Simulation summary

| Crystal | Space group | System | Functional | Remark | C_Q(¹⁷O) [MHz] | N↑ − N↓ in the atom's Voronoi cell [electrons] |
|---|---|---|---|---|---|---|
| monoclinic HfO2 | P21/c | strontium–zirconium defect pair (Sr_Hf–Zr_Hf), charge -1, spin 1/2, about C1 symmetry, nucleus: O with 1 O at 2.09 Å and 4 Hf at 2.18 to 2.42 Å, 2.09 Å from the atom with the most spin | r²SCAN on HSE06 geometries | - | -6.02 | 0.395 |
| hexagonal GeO2 | - | fluorine–vacancy defect pair (F_O–Va_O), charge 0, spin 1/2, about C1 symmetry, nucleus: O with 2 Ge at 1.73 to 1.78 Å, 1.78 Å from the atom with the most spin, the lower in isotropic coupling's size of 2 such | r²SCAN on HSE06 geometries | this charge is never the stable one | -7.11 | 0.046 |
| α-Al2O3 | R-3c | Ru on Al's site, charge -2, spin 1/2, about C1 symmetry, nucleus: O with 3 Al at 1.75 to 1.90 Å and 1 Ru at 2.30 Å, 2.3 Å from the atom with the most spin | r²SCAN on HSE06 geometries | this charge is never the stable one | 2.37 | 0.094 |
| hafnon (HfSiO4) | - | aluminum–nitrogen defect pair (Al_Si–N_O), charge +1, spin 1/2, about C1 symmetry, nucleus: O with 1 Si at 1.60 Å and 2 Hf at 2.13 to 2.33 Å, 2.49 Å from the atom with the most spin | r²SCAN on HSE06 geometries | this charge is never the stable one | -2.71 | 0.055 |
| monoclinic ZrO2 | - | nitrogen–silicon defect pair (N_O–Si_Zr), charge +2, spin 1/2, on the O site with 3 Zr at a mean 2.09 Å, about C1 symmetry, nucleus: O with 1 Si at 1.71 Å and 2 Zr at 2.16 to 2.21 Å, 2.38 Å from the atom with the most spin | r²SCAN on HSE06 geometries | - | -3.54 | 0.043 |
| HfZrO4 | Pc | Ga on Hf's site next to N on O's site, polar orthorhombic phase, Hf and Zr in alternate (001) planes, charge +1, spin 1/2, on the O site with 2 Hf and 1 Zr at a mean 2.11 Å, about C1 symmetry, nucleus: O with 1 Hf at 2.11 Å, 2 Zr at 2.11 to 2.23 Å and 1 Ga at 2.15 Å, 2.97 Å from the atom with the most spin | r²SCAN on HSE06 geometries | - | -1.68 | 0.005 |